Compound; Case; Theory; Remark; Result
initially clean Cu(111) with 9.1 H atoms added per nm²; recoil ejection of Cu from the surface, Cu given 5.27 eV along the outward surface normal, 9 Cu-Cu and 2 Cu-H bonds to the rest of the surface, Δz = 0.93 Å below the highest atom, 0.66 nm² cell, 0 K, single run; r2SCAN molecular dynamics; -; "instantaneous Ek of Cu in the surface-normal direction at 132.79 fs 0.49 eV; instantaneous Ek of Cu in the surface-normal direction at 178.99 fs 0.28 eV"
clean Cu2O(111) surface; recoil ejection of Cu from the surface, outward normal impulse on the copper atom, bound to 1 surface oxygen atom and recessed 1.23 Å from the highest atom, recoil energy 4.418 eV, one trajectory in a 1.24 nm² cell at 0 K; r2SCAN molecular dynamics; may be off, as the trajectory didn't conserve energy well; "instantaneous Ek of Cu in the surface-normal direction at 138.57 fs 0.73 eV; instantaneous Ek of Cu in the surface-normal direction at 174.57 fs 0.50 eV; instantaneous Ek of Cu in the surface-normal direction at 219.57 fs 0.39 eV"